First-principles data

V_O with 2 added F near the a-La$_2$O$_3$/a-HfO$_2$ interface, 0.5 Å into the amorphous HfO2 from interface 1; HISS (remark: one site in one model; the glass itself may hold the carrier; includes a wider rearrangement of the stack; involves a charge at which the stack's own anions bond to each other; its depth differs with its charge; the same calculation in HSE06 missed its lab check); thermodynamic transition level ε(+4/+3) relative to the valence band maximum of amorphous La$_2$O$_3$: 0.52 eV
a Si dangling bond (backed by three C) near the interface of SiO2 on 4H-SiC(1-100), 0.2 Å into the 4H-SiC from interface 1, total charge 0, reaction: Si• + HF → Si-F + H; HSE06 (remark: one path at one site in one model; not checked against measurements); reaction energy at infinite separation of reactants and products: -0.42 eV
AlAs [F$\bar{4}$3m], in compression along [110], other stresses relaxed; PBEsol (remark: not checked against measurements; in r2SCAN an instability sets in before the peak); theoretical compressive strength at the first true-stress peak: 21.3 GPa; engineering compressive strain at the ideal compressive strength: 16 %
α-cristobalite SiO2(101) with 4.9 single silanols per nm², reaction O-SiMeCl2* + NH3 → O-SiMeCl(NH2)* + HCl (co-reactant's ligand exchange; following O-H* + SiMeCl3 → O-SiMeCl2* + HCl; the grafted Si is bonded to one O of the surface), 1.63 nm² cell; HSE06-D3(BJ)//r2SCAN+rVV10 with a CCSD(T) cluster correction (remark: not checked against measurements); E$_{ads}$ before reaction (negative = bound): -0.65 eV; energy of reaction ΔE$_r$ (reactants and products both separated): 0.15 eV; reaction energy ΔE from non-interacting reactants to adsorbed products, desorption not included: -0.23 eV; desorption energy E$_{des}$ of the gaseous product: 0.38 eV
BN [F$\bar{4}$3m], B on the N site, charge +1, spin 1/2, about Cs symmetry, nucleus: N with 4 B at 1.52 to 1.58 Å, 2.64 Å from the atom with the most spin, mean of 2 alike; HSE06 (remark: the ground state is unsure); principal component of A(¹⁴N) with the smallest absolute value: 1.30 MHz; ¹⁴N A-tensor eigenvalue of intermediate magnitude: 1.33 MHz; ¹⁴N HFC tensor principal value of greatest magnitude: 9.04 MHz; core-polarization contribution to the ¹⁴N isotropic hyperfine coupling constant: -2.13 MHz
amorphous Ga-Zn oxide (Ga:Zn = 2:1), O atom (neighbours Zn at 1.95 Å (which has 4 O), Ga at 2.02 Å (4 O), Zn at 2.05 Å (4 O), Zn at 2.12 Å (4 O); 3.97 Å from the defect) at an O vacancy (charge +2; the missing O was bonded to 3 Ga; nearest metals Ga at 2.5 Å, Ga at 3.3 Å, Zn at 3.3 Å, Zn at 3.4 Å and Ga at 3.5 Å); r²SCAN (remark: not checked against measurements; a learned potential made the glass; includes a lasting rearrangement of the glass; without the cell's charged background, about 0.2 eV higher per unit of positive charge; with the core hole its sign may differ); initial-state ΔBE(O 1s) vs. the O mean in the defect-free film: 0.57 eV; O 1s BE shift (initial state only, same atom, defective minus pristine): 0.68 eV
Cl_i in a-HfO$_2$/a-SiO$_2$ between (001)-oriented TiN electrodes with an O excess of 1.7 nm⁻², 2.3 Å from the electrode's outer plane at interface 1 (with the amorphous HfO2), 8.6×10¹³ per cm²; r²SCAN (remark: one site in one model; the defect moves or rebonds away from this site; includes a wider rearrangement of the stack; not checked against measurements); formation energy with the electron reservoir at the electrode Fermi level and Cl$_2$ molecules as the atomic reservoir: -2.36 eV
hexagonal La2O3 [P-3m1], C on O's site, net spin 1 μB at charge -1 and 0 μB at charge -2; HSE06 (remark: the host also self-traps holes; such energies were too low in their lab check); E$_{em}$ for hole capture at q = -2 (vertical, if radiative): 2.89 eV; vertical hole photoionization energy of the defect in charge state -1: 4.35 eV
gas-phase formation of Sn(CH$_3$)$_3$(PH$_2$) and CH$_4$ from Sn(CH$_3$)$_4$ and PH$_3$ by protonolysis; transition-state theory with Eckart tunneling on PW6B95-D3(BJ)//ωB97X-D3(BJ) (remark: the same calculation in ωB97M-V missed its lab check on rates); log10(k$_∞$/cm³ molecule⁻¹ s⁻¹) at 100 °C: -43.7; log10(k$_∞$/cm³ molecule⁻¹ s⁻¹) at 200 °C: -37.3; log10(k$_∞$/cm³ molecule⁻¹ s⁻¹) at 300 °C: -33.0; log10(k$_∞$/cm³ molecule⁻¹ s⁻¹) at 400 °C: -29.9
amorphous In-Zn-O with In:Zn = 1:2, O atom (of a hydroxyl; neighbours Zn at 2.02 Å (which has 4 O), In at 2.16 Å (5 O), In at 2.34 Å (6 O); H at 1.010 Å; 1.01 Å from the defect) at interstitial H (charge +1; as a hydroxyl; nearest metals Zn at 2.4 Å, Zn at 2.6 Å, Zn at 2.6 Å, In at 2.7 Å and In at 2.8 Å); r2SCAN with half a core hole (remark: such values missed their lab check; a learned potential made the glass); oxygen K-edge absorption threshold shift ΔE relative to the same atom in the absence of the defect: 1.57 eV; shift of the intensity-weighted mean energy of the O K-edge absorption vs. the same atom with the defect absent: 1.47 eV
2H-WSe$_2$, substitutional P on the Se site, net spin 1 μB at charge 0 and 0 μB at charge -1; HSE06 (remark: such values missed their lab check); luminescence band width at 0 K for capture of an electron by the defect with charge 0: 0.07 eV; 0 K emission peak width (FWHM) for capture of a VBM hole by the -1 charge state: 0.04 eV
bare Rh(111) surface, ordered monolayer of C6H6O (R-OH → RO* + ½ H2, R = phenyl), 4.6 molecules per nm², 2 per cell; rev-vdW-DF2 (remark: this kind of calculation missed its lab check; such changes were mostly too negative); change in work function after coating (Δφ): -1.44 eV
m-ZrO$_2$, substitutional Tc on the Zr site, charge -1, spin 1, about C1 symmetry, nucleus: Zr with 7 O at 2.05 to 2.27 Å, 3.18 Å from the atom with the most spin; PBEsol on HSE06 geometries; Voronoi atomic spin population ρ: 0.004 electrons
GaAs, Si–Si defect pair (Si$_{As}$–Si$_{As}$), charge -1, spin 1/2, about C2v symmetry, nucleus: Si with 4 Ga at 2.38 to 2.44 Å, part of the defect and with the most spin, mean of 2 alike; PBEsol on HSE06 geometries (remark: probably depends on the cell's size; the isotropic part lacks core polarization); ²⁹Si Fermi contact term: -12.1 MHz; anisotropic ²⁹Si hyperfine constant b (A∥ = a + 2b): -13.1 MHz
Si$_3$H$_8$* → SiH$_3$SiH$_2$* + SiH$_3$* on Si-terminated TaSi$_2$(10$\bar{1}$2) with 11.8 preadsorbed Si atoms/nm², 1.53 nm² cell; harmonic transition-state theory on rev-vdW-DF2 (remark: this method missed its lab check on clean surfaces' barriers); log10 k$_f$(200 °C) in s⁻¹: 1.6; log10 k$_f$(300 °C) in s⁻¹: 3.3; log10 k$_f$(400 °C) in s⁻¹: 4.6; log10 of the reverse rate constant in s⁻¹ at 300 °C, per site at unit coverages: -8.0; log10 of the reaction probability per incident gas molecule at 300 °C: -7.9
amorphous Ga-Zn oxide (Ga:Zn = 1:1), O atom (neighbours Ga at 1.86 Å (which has 4 O), Ga at 1.87 Å (4 O), Zn at 1.96 Å (4 O)), defect-free, quenched sample 1, 1 eV broadening, energy scale calibrated to ZnO's measured peak; r2SCAN with half a core hole (remark: such values missed their lab check; a learned potential made the glass); oxygen K-edge XAS onset (0.25 Mb cross-section threshold): 532.69 eV; centroid energy of the O K-edge absorption spectrum between 528 and 548 eV: 538.92 eV; photon energy at the only peak of the oxygen K-edge X-ray absorption spectrum: 536.0 eV
amorphous phase of In-Ga-Zn-O with 1:3:2 cation stoichiometry, O atom (bonded to 1 In and 2 Ga; 2.98 Å from the defect) at an O vacancy with one H 3.9 Å away (charge -1; as H on metal; the missing O was bonded to 1 Ga and 3 Zn; the metals nearest to the vacant site are Ga at 1.6 Å, Zn at 1.6 Å, Ga at 2.0 Å, Ga at 3.2 Å and Ga at 3.3 Å); r²SCAN (remark: not checked against measurements; a learned potential made the glass; it may ionize in a larger cell; metals trap two of the electrons, and in HSE06 such forms are almost never as stable as charge +1; without the cell's charged background, about 0.2 eV higher per unit of positive charge; with the core hole its sign may differ); initial-state ΔBE(O 1s) vs. the O mean in the defect-free film: 0.12 eV; O 1s BE shift (initial state only, same atom, defective minus pristine): 0.11 eV
amorphous In-Ga-O with In:Ga = 2:1, O atom (bonded to 2 In and 1 Ga; 3.35 Å from the defect) at interstitial H (charge -1; as H on metal; nearest metals In at 1.8 Å, In at 2.0 Å, In at 3.0 Å, In at 3.4 Å and Ga at 3.5 Å); HSE06 on r2SCAN geometries (remark: such values missed their lab check; a learned potential made the glass; usually not the lowest form at this charge; includes a lasting rearrangement of the glass); ¹⁷O C_Q: 5.79 MHz
amorphous phase of In-Ga-Zn-O with 1:3:6 cation stoichiometry, Zn atom (bonded to 4 O; to 5 O without the defect; 2.39 Å from the defect) at an O vacancy (charge 0; the missing O was bonded to 2 Ga and 1 Zn; nearest metals Ga at 1.0 Å, Ga at 2.0 Å, Zn at 2.4 Å, Zn at 3.1 Å and Zn at 3.6 Å); r²SCAN (remark: not checked against measurements; a learned potential made the glass; with the core hole its sign may differ); initial-state ΔBE(Zn 1s) vs. the Zn mean in the defect-free film: 0.16 eV; Zn 1s BE shift (initial state only, same atom, defective minus pristine): 0.49 eV
CF2 adsorbed on a free monolayer of MoSe2, coverage 0.66 per nm², intact; r2SCAN+rVV10; shortest nonbonded distance from C of the adsorbed species to Se of the substrate surface: 3.02 Å; largest C-F bond length change, adsorbed minus free molecule: 0.004 Å
AlN (wurtzite), Zr content 6.25% of cation sites, compensating cation vacancies 2.08% of cation sites, (0001) film at -1% biaxial strain, one quasi-random Al44Zr3N48 cell, uniform polarization reversal through the layered hexagonal structure; r2SCAN+rVV10 (remark: this method missed its lab check; real films switch at far lower fields); intrinsic coercive field for forward switching, from the steepest slope of the energy path: 34.5 MV/cm; backward intrinsic coercive field (maximum-slope estimate from the switching path): 34.7 MV/cm
Si(110), with one H on each top Si atom, etch step (*Si)(*SiH)Si(OH)2 + H2O(g) + H2O(g) → (*SiH)Si(OH)3 + *SiH + H2O(g) (H2O breaking the Si-Si back bond, with a second H2O as the proton's relay; once the site has reacted with 1 H2O), 1.25 nm² cell; r2SCAN+rVV10 (remark: the relay never takes the proton; the saddle covers only a later part of the step); Si-O distance at the transition state (a bond that the reaction forms): 1.86 Å; O-H distance at the transition state (a bond that the reaction forms): 1.12 Å; Si-H distance at the transition state (a bond that the reaction forms): 1.50 Å; transition-state O-H bond length, shorter of the two bonds broken: 1.33 Å; O···H distance in the TS, longer of the two bonds that break: 2.61 Å; scissile Si–Si bond length in the transition-state geometry: 5.10 Å
P21/c monoclinic phase of HfO$_2$ with Ba dopants at 6.25% of cation sites and charge-neutralizing O vacancies at 3.12% of sites, clamped to the polar phase's (111) plane at +2% biaxial strain, in its own lowest orientation, one quasi-random Hf30Ba2O62 cell; r2SCAN+rVV10 (remark: the monoclinic phase is strongly distorted); effective number of nearest neighbors of Ba: 7.0; average bond distance of Ba to its bonded neighbors: 2.668 Å; effective number of nearest neighbors of Hf: 5.9; average bond distance of Hf to its bonded neighbors: 2.106 Å; effective number of nearest neighbors of O: 3.0; average bond distance of O to its bonded neighbors: 2.109 Å
zinc blende GaN with Sr on 4.17% of the cation sites and Sn on 4.17% of the cation sites, stress-free, one quasi-random Ga44Sr2Sn2N48 cell; r2SCAN+rVV10 (remark: not checked against measurements); cell parameter a: 4.550 Å
stack of MoSe2, MoSe2 and WSe2 (bottom to top) in AbA BaB CbC stacking, sites lettered from the bottom, anions in capitals, strained to a common lattice; rev-vdW-DF2 (remark: not checked against measurements; sensitive to the choice of valence shells); interlayer binding energy per unit area per interface: 22.78 meV/Å^2
RuOF4(ads) → RuF4(ads) + O(ads) on Ru(0001) at an O precoverage of 9.8 nm⁻², cell cross-section 1.02 nm^2; RPBE//rev-vdW-DF2 (remark: the layer rearranges into a higher form than its reference, and a lower one may exist); forward barrier E$_a$,fwd, referenced to the adsorbed reactant: 0.59 eV
HfB2 [P6/mmm], F migration by the interstitial mechanism, at the highest saddle for diffusion within the (001) plane, F next to 2 Hf and 4 B; r²SCAN; Bader charge on F: -0.83 e; F Bader volume: 7.3 Å³
clean Al(111) surface, band of the Al-Cl stretch of Cl bonded to Al and Mo (3 modes per cell) at the reacting site after the step MoOCl4 → MoOCl3* + Cl*, 1.1 nm² cell; r2SCAN+rVV10 (remark: such values missed their lab check in r2SCAN+rVV10; the product may have lower forms); lowest harmonic frequency in the band: 317 cm^-1; ω$_{harm}$ (highest mode of the band): 330 cm^-1
substrate-free ZrO$_2$ film with a thickness of 6 cation layers, cut parallel to the (001) plane of the polar Pca21 crystal, polar axis c, 1×2 cell, with 2 × (OH⁻ added on the positive face and H⁺ added on the negative face), doped with 1 Al for Zr and 1 F for O per 53 Å² cell, dopants in the outermost cation layer at the polarization's negative face; r2SCAN+rVV10 (remark: not checked against measurements; sensitive to the arrangement of H); change in vacuum-level offset upon doping (positive-polarization face minus negative-polarization face): -1.02 eV
antipolar orthorhombic (Pbca) Hf$_{0.5}$Zr$_{0.5}$O$_2$ where La occupies 6.25% of the cation sites and the O sublattice has 1.56% compensating and 3.12% uncompensated vacancies, stress-free, one quasi-random Hf15Zr15La2O61 cell; r²SCAN (remark: not checked against measurements); computed band gap (counting any defect levels): 0.75 eV
aqueous cleavage of the Ge-Ge bond of GeH2-Ge on an edge of a ten-atom cage cut from germanium and capped with H, as on a (100) face (a cluster model of germanium) by OH⁻, 3 further explicit waters, etchant at 1 mol/L, direct path with no adduct; ωB97M-V/C-PCM//B3LYP-D4 (remark: this method missed its lab check); free energy of the pre-reaction complex with respect to the isolated reactants at 25 °C: 40.7 kJ/mol; Gibbs energy of activation Δ‡G at 25 °C for step 1 (germanium–oxygen bond formation, germanium–germanium bond cleavage and hydrogen transfer) referenced to the separated reactants: 70.1 kJ/mol; Gibbs free energy of the intermediate (bond cleaved, new group on the central atom) relative to the separated reactants at 25 °C: 58.2 kJ/mol; Gibbs free energy of the second transition state (H transfer) relative to the separated reactants at 25 °C: 105.2 kJ/mol; Gibbs free energy of the product complex relative to the separated reactants at 25 °C: 58.3 kJ/mol
a shorted capacitor of polar (Pca21) HfO2 (001) between RuAl(110) electrodes, 8 cation planes thick, CsCl-type RuAl strained to fit the film, abrupt single-domain model, polarization counted from cubic fluorite, polarized from bottom to top, with one O moved from the film's outermost layer into the electrode at the top interface, one per 79 Å², neutral cell; PBEsol on r2SCAN+rVV10 geometries (remark: the same calculation in r2SCAN+rVV10 missed its lab check); film-to-electrode O transfer energy ΔE: 2.26 eV